Computed values

Pt2TaGa [P4/mmm] | r²SCAN | mean Bader basin volume (Pt): 18.7 Å³ | mean Bader basin volume (Ta): 13.4 Å³ | mean Bader basin volume (Ga): 11.0 Å³
monoclinic ZrTeS [Pm, no. 6] | r2SCAN+rVV10 | plasma frequency: 2.91 eV | rms Fermi velocity: 3.98 ×10⁵ m/s | resistivity times mean free path: 27.4 ×10⁻¹⁶ Ω m² | lowest plasma frequency: 0.68 eV | highest plasma frequency: 4.31 eV | resistivity times mean free path along best axis: 14.3 ×10⁻¹⁶ Ω m²
tetragonal Rb3HgCl5 [I4/mcm, no. 140] | r2SCAN+rVV10 | distance to the next valence band: 0.00 eV
trigonal Y2Sc2C [P-3m1, no. 164] | r²SCAN | states at the Fermi level per eV per atom of its element (Y 4d): 0.73 | states at the Fermi level per eV per atom of its element (Sc 3d): 0.39 | states at the Fermi level per eV per atom of its element (C 2p): 0.090
monoclinic BaCr2Nb2O11 [C2, no. 5] | r2SCAN+U | bulk over shear modulus: 1.31 | longitudinal sound speed: 4.64 km/s | transverse sound speed: 2.86 km/s | mean sound speed: 3.15 km/s | Debye temperature: 377 K | minimum lattice thermal conductivity: 0.93 W/(m K)
monoclinic C12H19NO4 [P21, no. 4] | r2SCAN+rVV10 | electron density of states mass: 4.8 m_e | effective density of conduction states at 300 K: 2.7e+20 per cm³ | distance to the next conduction band: 0.10 eV | hole mass: 30 m_e | hole density of states mass: 14 m_e | effective density of valence states at 300 K: 1.3e+21 per cm³
orthorhombic Hf6VIr5 [Cmmm, no. 65] | r²SCAN | nearest neighbours (Hf–Ir): 2.81 Å | nearest neighbours (Hf–V): 2.81 Å
TaNb12Pd3 [Pmmm] | r²SCAN | permittivity at 633 nm (ε1): -9.9 | permittivity at 633 nm (ε2): 35